DFT results

Q: What does PBE give for Pt3Se4Te2 in C2/m?
A: The shortest Pt–X distance (X in the first shell) is 2.554 Å and the longest Pt–neighbour distance in the first coordination sphere is 2.686 Å.